First-principles data

## Sc3As2 (No. 62), neutral As vacancy (7-fold site), 40-atom supercell, As-rich conditions
r2SCAN+D3(BJ) results
defect formation enthalpy ΔHf: 4.7 eV

## SrCaMgAsSb (Cmc21), (100) surface, 9.0 Å film
BLYP results
conduction band minimum below the vacuum level: 2.2 eV

## Hf2Se3Te (No. 6), Sb substituting for Se (site 2 of 3), 1/12 substitution
r2SCAN+D3(BJ) results
unit-cell edge length a: 6.473 Å
lattice constant b: 3.805 Å
unit-cell parameter c: 6.548 Å
doped-site bond distance d_avg, averaged over the 3 nearest neighbours: 2.899 Å
ΔV/V (per-atom volumes): 0.048 %

## La4BiAsSe2 (No. 10), neutral La vacancy (next to 1 As, 2 Bi and 3 Se), 32-site supercell, all Δμ = 0 relative to the elemental phases
PBEsol results
remark: doubtful
defect formation enthalpy ΔHf: 3.1 eV

## La2NiCuO6 (R-3), (11-20) surface, 8.2 Å film
HSE06 results
density of electronic states g(E) within roughly 0.2 eV on either side of the Fermi level: 0.137 states/eV per atom

## InTaO4 (No. 65), neutral Ta vacancy, 24-atom supercell
HSE06 results
calculated largest energy gap near the Fermi level: 2.216 eV
total spin magnetic moment of the cell: 5 μB
largest local magnetic moment (spin contribution): 0.921 μB

## Ti6CoSb2 (No. 189), neutral Sb vacancy, 27-atom supercell
r2SCAN results
average outward breathing displacement of the defect's nearest neighbours: -0.025 Å
max. displacement of host atoms: 0.117 Å

## Hg3S2Te (Cc), (010) surface, 13.0 Å film
HSEsol results
calculated bandgap energy: 1.0 eV

## Pd2AuZn (No. 225)
HSE06 results
remark: doubtful: it includes the strain energy of another functional's geometry
formation enthalpy: -0.5 eV/atom

## orthorhombic AgAlO2, Nb substituting for Al, 1/8 substitution
OFR2 results
remark: doubtful: it includes the strain energy of another functional's geometry
substitution energy: 1.7 eV

## CmO2 (No. 225), (111)-oriented surface, 9.3 Å thin film
LDA+U results
surface energy σ: 0.9 J m-2

## W3Cr2N5 (P-6m2), neutral N vacancy (next to 6 W), 40-atom cell, from the pure elements
r2SCAN results
defect formation enthalpy ΔHf: 0.1 eV

## MgAg2SiSSe3 (No. 8), Br substituting for Se (site 1 of 2), 1/12 substitution
PBEsol results
total spin magnetic moment of the cell: 0.926 μB
largest local magnetic moment (spin contribution): 0.213 μB

## MgCN2 (No. 166), (10-10)-oriented surface, 6.6 Å thin film
MACE-MPA-0 (machine-learned potential) results
surface energy σ: 1.2 J m-2

## ScPtZn (No. 157)
r2SCAN+D3(BJ) results
density of electronic states g(E) within roughly 0.4 eV on either side of the Fermi level: 0.637 states/eV per atom

## Pb8STe7 (P-1), In substituting for Pb (site 2 of 4), 1 in 16
BLYP results
remark: doubtful: it includes the strain energy of another functional's geometry
substitution energy: 0.6 eV